First-principles data

1. tetragonal Pt3Rh5 [P4/mmm, tetragonal]: HSEsol calculated bandgap energy 0.00 eV
2. monoclinic S7Sc5 [C2/m, monoclinic], substitutional O on the S site (site 4 of 4), 1 in every 21 substituted: hybrid DFT (HSE06) DOS within ~0.4 eV of EF 0.151 states/eV per atom
3. orthorhombic ordered ZnS0.625Se0.375 [Pmm2, orthorhombic]: hybrid DFT (HSE06) calculated widest band gap in the vicinity of the Fermi level 2.615 eV, calculated E_gap (HOMO-LUMO) 2.615 eV
4. Co2AlSi2 [P-3m1], Ru substituting for Co, 1 in 12: DFT (r2SCAN) lattice parameter along the a axis 3.912 Å, lattice parameter c 4.621 Å, mean distance between the dopant and its 11 nearest neighbours 2.519 Å, relative change in mean atomic volume 1.763 %